First-principles data

Task: estimate the r2SCAN+rVV10 result for Ag2F4RuS2 (C2/m).
Answer: computed VBM–CBM gap 0.00 eV

Q: What does DSH give for Cl substituting for Br (4-fold site) in YbBr2 (Pbca) (1 in 16) (remark: 4f levels left out)?
A: The computed widest band gap in the vicinity of the Fermi level is 6.518 eV and the computed E_LUMO − E_HOMO is 6.518 eV.